crystal, symmetry, system, method, remark, result
a-Al2O3 (7.2 OH/nm²), -, "reaction O-H* + HfCl4 → O-HfCl3* + HCl at a full inhibitor layer of acetylacetone (enol) (bound by Hacac + OH* → C5H7O2* + H2O; 3.6 per nm²), 1.11 nm² supercell", r2SCAN+rVV10, one patch of a glass that a learned potential made; the slab has a lower form, TS bond length of the reacting H–Cl pair 1.32 Å; TS bond length of the reacting Hf–O pair 2.09 Å; TS bond length of the reacting O–H pair 1.79 Å; TS bond length of the reacting Hf–Cl pair 2.99 Å
a-SiO2 with 4.1 OH/nm², -, "etch step (*O)SiF3 + HF(g) + NH3(g) → *OH + NH3(g) + SiF4(g) (HF breaking the last Si-O back bond, with NH3 as the proton's relay; once the site has reacted with 2 HF), Si site with initial d(Si–F) = 1.56, 1.57, 1.57 Å and d(Si–O) = 1.60 Å, 1.45 nm² supercell", HSE06-D3(BJ)//r2SCAN+rVV10, "r2SCAN+rVV10 missed its lab check on barriers; one patch of a glass that a learned potential made; one site of one small amorphous model; the surface is metastable, as it has a lower form", "energy barrier referenced to an intermediate 0.54 eV; E_TS relative to the separated reactants -0.94 eV; reverse activation barrier relative to an intermediate 0.54 eV; max_(i<j) (E_j − E_i) along the reaction path, including desorption 1.31 eV"
interstitial H in a non-crystalline In-Ga-Zn mixed oxide (In:Ga:Zn = 2:2:1 by moles of metal), -, "168-atom supercell, sample 5", DD-PBE0, "a learned potential made the glass; the activation energy is too high, to judge by measurements", "migration energy for long-range transport measured from the global-minimum site, charge state +1 1.45 eV"
gas-phase dissociation InBr3(thf) → InBr2(thf) + Br, -, thf: tetrahydrofuran, B2GP-PLYP-D3(BJ)//ωB97X-D3(BJ), not checked against measurements, D_0 3.45 eV
β-Si3N4(0001) with 6.0 OH and 6.0 NH per nm², -, "reaction O-H* + Mo(NMe2)4 → O-Mo(NMe2)3* + HNMe2 (Mo(NMe2)4 = tetrakis(dimethylamido)molybdenum), 1.50 nm² cell, gas at 10 Pa", transition-state theory on r2SCAN+rVV10, "this method missed its lab check on sticking probabilities; from a constrained structure, not a true saddle; the slab has a lower form; with estimated vibrations", "Arrhenius activation energy E_a with the adsorbed state as initial state, T = 250 °C 0.50 eV; log₁₀ of the Arrhenius prefactor for the surface reaction starting from the adsorbed state, in s⁻¹, at 250 °C 9.9; log10 k_fwd (k_fwd in s⁻¹, adsorbed reactant) at 250 °C 5.0; log10 of the reaction probability at 250 °C -4.8"
Fe3C-type Pd3Si, -, -, rev-vdW-DF2, -, nearest-neighbour Pd-Pd distance 2.795 Å; shortest Pd-Si interatomic distance 2.366 Å
low-density a-InGaZnO4 (ρ = 5.24 g/cm³), -, "O atom (bonded to 1 In and 3 Zn at 1.97 to 2.18 Å), quenched, defect-free, sample ID 8", HSE06 on r2SCAN geometries, such values missed their lab check; a learned potential made the glass, C_Q(¹⁷O) 1.41 MHz
a-InGaZnO (In:Ga:Zn = 4:2:3), -, "O atom (bonded to 1 In and 2 Zn; 3.31 Å from the defect) at an O vacancy holding one H (charge -1; as H on metal; the missing O was bonded to 2 In and 2 Zn; nearest metals Zn at 1.8 Å, Zn at 1.9 Å, In at 2.1 Å, In at 2.5 Å and Zn at 3.6 Å)", r2SCAN, "not checked against measurements; a learned potential made the glass; it may ionize in a larger cell; metals trap two of the electrons, and in HSE06 such forms are almost never as stable as charge +1; without the cell's charged background, about 0.2 eV higher per unit of positive charge; with the core hole its sign may differ", "initial-state O 1s core-level binding energy shift relative to the O average in the defect-free film -0.62 eV; O 1s binding energy shift in the initial-state approximation, relative to the same atom without the defect -0.18 eV"
gaseous CuCl(NH2), -, name: amidochlorocopper, ωB97X-D3(BJ), -, d(Cu–Cl) 2.084 Å; d(Cu–N) 1.781 Å; Cl–Cu–N interatomic angle 180 °
gaseous GeF3Cl, -, name: chlorotrifluorogermane, binary-encounter-Bethe (BEB) theory on Hartree-Fock orbitals with an ωB97M-V threshold, -, maximum total EI cross section 7.67 Å²
InF3 (01-12), -, "reaction In* + F* + HNMe2(g) → In(NMe2)* + HF(g) at a top In atom (originally bonded to 6 F), 1.17 nm² surface cell", ωB97M-V//r2SCAN+rVV10, not checked against measurements, ΔE_rxn for the ligand-uptake step 0.26 eV
hexagonal PdBi, P6_3/mmc, "Fuchs–Sondheimer p = 0, no grain-boundary scattering, averaged over orientations", RPBE + a Boltzmann size-effect model, not checked against measurements; its bulk resistivity comes from a calculation that missed its lab check, "ρ_film (5 nm, 295 K) 24.0 μΩ·cm; ρ_film (10 nm, 295 K) 18.7 μΩ·cm; ρ_film (20 nm, 295 K) 16.0 μΩ·cm; ρ_film (50 nm, 295 K) 14.4 μΩ·cm"
perovskite SrTiO3 with 2 substitutional Gd_Sr and 1 V_Sr in 8 formula units, -, "Pmm2 symmetry, lowest in energy of the configurations tested, relaxed at zero stress", r2SCAN+rVV10, not checked against measurements; 4f levels left out, O character of the VBM 0.97; relative contribution of Ti orbitals to the CB edge 0.95
the reaction SiHCl* → SiCl* + H* on Si-terminated PtSi(011) (axes b < a < c), -, -, r2SCAN+rVV10//rev-vdW-DF2, the same calculation in rev-vdW-DF2 missed its lab check, activation energy from the adsorbed reactant 0.41 eV
fragmentation of a free CrI molecule into the Cr⁻ anion and atomic iodine upon electron capture, -, -, CCSD(T)//ωB97X-D3(BJ), "not checked against measurements; includes a large, rough spin-orbit shift", thermochemical onset at 0 K 2.02 eV
"hydroxylated monoclinic ZrO2(-111), with 4.5 bridging OH per nm²", -, "Zr atom (in C4H13N2OZr; bonded to 2 N and O, and to 2 O of the surface) of the adsorbed product of the step O-Zr(NMe2)3* + H2O → O-Zr(NMe2)2(OH)* + HNMe2 (earlier: Zr(NMe2)4 binds at O-H and loses NMe2 as HNMe2), coverage 0.75 per nm²", PBEsol ΔSCF on r2SCAN+rVV10 geometries, not checked against measurements; the product may have lower forms; less sure for a transition metal in a compound, core-level Zr 3d5/2 binding-energy shift (relative to Zr bonded to 4 N in gaseous Zr(NMe2)4) 0.36 eV
GaN, -, "substitutional Li on the Ga site, charge -1, spin 1/2, about C3v symmetry, nucleus: Ga with 4 N at 1.95 to 1.96 Å, 2.97 Å from the atom with the most spin", PBEsol on HSE06 geometries, -, ⁶⁹Ga quadrupolar coupling constant C_Q 2.90 MHz; ∫(ρ↑ − ρ↓) dV over the atom's Voronoi cell -0.002 electrons
"Hf-doped InGaZnO4 (R3m, 11.1% of Ga sites substituted, 1.4×10²¹ cm⁻³)", -, "crystalline, separate Ga and Zn layers, periodic dopants (q = 0), undoped r2SCAN cell, w/o SOC", HSE06 on r2SCAN geometries, not checked against measurements, penetration of the Fermi level into the rigid conduction band of the undoped host filled with as many electrons 1.329 eV; density of states at the Fermi energy for a rigid-band model of the pristine host with equal electron density 2e+21 per eV per cm³
F_i at the (110) twin boundary in MnP-type NiSi, -, one solute per 0.68 nm² of boundary area, r2SCAN, not checked against measurements, "segregation energy at the most stable site, relative to an interstitial site in bulk NiSi (negative = favourable) -0.85 eV"
non-crystalline In-Ga oxide of metal composition In:Ga = 1:2, -, "Ga atom (bonded to 5 O; 3.43 Å from the defect) at an O vacancy (charge 0; the missing O was bonded to 1 In and 2 Ga; nearest metals Ga at 1.4 Å, Ga at 2.0 Å, In at 2.1 Å, Ga at 3.4 Å and Ga at 3.4 Å)", HSE06 on r2SCAN geometries, such values missed their lab check; a learned potential made the glass, ⁷¹Ga quadrupole coupling constant (C_Q) -24.1 MHz
Hf substituted at the Ta position in non-crystalline Ta4N5, -, average over sites, r2SCAN, not checked against measurements; a learned potential made the glass, E_sub (vs. bulk Hf and bulk Ta) -1.19 eV
a-InGaZnO (In:Ga:Zn = 2:1:2), -, "Ga atom (bonded to 4 O; to 5 O without the defect; 2.36 Å from the defect) at an O vacancy (charge +2; the missing O was bonded to 2 In, 1 Ga and 1 Zn; nearest metals Zn at 2.0 Å, Ga at 2.4 Å, In at 2.4 Å, In at 2.4 Å and Zn at 3.2 Å)", r2SCAN, "not checked against measurements; a learned potential made the glass; includes a lasting rearrangement of the glass; without the cell's charged background, about 0.2 eV higher per unit of positive charge; with the core hole its sign may differ", "initial-state Ga 1s core-level binding energy shift relative to the Ga average in the defect-free film 0.14 eV; Ga 1s binding energy shift in the initial-state approximation, relative to the same atom without the defect 0.29 eV"
gaseous CuMe, -, name: methylcopper, PBE0-D3(BJ)//ωB97X-D3(BJ), not checked against measurements, IE_v 8.69 eV; adiabatic ionization potential 8.56 eV; EA_vert 0.40 eV; adiabatic electron affinity 0.44 eV; anion vertical electron detachment energy (VEDE) 0.46 eV
an O vacancy holding two H in amorphous In-Ga-Zn oxide (In:Ga:Zn = 1:1:2), -, mean over sites, r2SCAN + transition-state theory, a learned potential made the glass; not checked against measurements; in r2SCAN it would probably ionise first at some sites, "log₁₀(k/s⁻¹), 2 M–H → M–H + hydroxyl via the lowest barrier, charge state 0, 100 °C 0.4; log₁₀(k/s⁻¹), 2 M–H → M–H + hydroxyl via the lowest barrier, charge state 0, 250 °C 4.0; log₁₀(k/s⁻¹), 2 M–H → M–H + hydroxyl via the lowest barrier, charge state 0, 400 °C 6.1"